DFT results

With PBEsol, we obtain for ZrFe6Ge6 (space group P6/mmm) (-2.4% equibiaxial strain in (11-20)) a magnetic moment of 0.53 μ_B/atom.